Computed values

Crystal & System & Theory & Remark & Most negative segregation energy among the sites, from the most stable site in bulk Cu (negative = attractive) [eV] \\
\hline
Co at the Σ7 (111) twist grain boundary in fcc Cu & GB solute coverage = 0.86 atoms nm⁻² & DFT (PBEsol) & the same calculation in r2SCAN missed its lab check; the solute's site lies off the boundary plane & 0.02 \\